First-principles data

| compound | symmetry | case | theory | remark | result |
|---|---|---|---|---|---|
| BiHBrI | P3m1 | - | r2SCAN+D3(BJ) | - | energy of formation -0.40 eV/atom |
| GeBiSbS4 | - | 2D slab | optB88-vdW | - | hole mass (harmonic mean over directions) 0.916 m_e |
| Ag2In3Bi | Fmm2 | - | DFT-HSE06 | - | density of states within about 0.2 eV of the Fermi level 0.350 states/eV per atom |
| C4H6N6S3 | C2/c | - | mBEEF | doubtful | mean electron mass 5.75 m_e |
| BaIrRh2In4 | R-3m | - | r2SCAN+SOC | doubtful: it includes the strain energy of another functional's geometry | energy of formation -0.41 eV/atom |
| SrCu2GeSb2 | P-3m1 | (0001) plane strained biaxially by +2%, remaining dimensions unchanged | r2SCAN+SOC | - | density of states within about 0.2 eV of the Fermi level 0.116 states/eV per atom; energy relative to the unstrained cell 8.532 meV/atom; mean in-plane stress, positive in tension 2.814 GPa |
| Hg3Zn2S5 | I-4m2 | - | LAK | - | hole mass (harmonic mean over directions) 0.251 m_e |
| tantalum tetrachloride | C2/m | - | MS-B86bl | - | computed smallest direct gap 1.237 eV |
| RbTlZn2P2 | P-3m1 | - | DFT-PBEsol | - | bulk modulus 44 GPa |
| LaAuS2 | Pc | - | DFT-HSE06 | doubtful | volume 28.6 Å³/atom |
| Sr4P2ClI | R-3m | - | DFT-r2SCAN | - | density 3.679 g/cm³; mean distance to the nearest neighbour 3.106 Å; lattice constant a 4.482 Å; lattice constant c 44.75 Å; mean distance from the Sr site to its first shell of neighbours 3.091 Å |
| Ta3CrW2C3 | P3m1 | - | DFT-PBEsol | without LO-TO splitting | top optical phonon 696 cm-1 |
| YSc2Pd3 | P4/mmm | -0.8% biaxial strain in the (001) plane | DFT-PBEsol | - | computed band gap 0.00 eV |
| La4SeS3O4 | Cm | - | DFT-PBEsol | doubtful | hole mass (harmonic mean over directions) 0.810 m_e |
| Co3Mn2Pd2Ni | P-4m2 | - | DFT-PBEsol | - | lattice constant a 3.627 Å; lattice constant c 7.338 Å; density 9.605 g/cm³; mean distance to the nearest neighbour 2.556 Å |
| RhCo3C | Pm-3m | on the lattice of RhCo3N | DFT-r2SCAN | - | computed band gap 0.00 eV |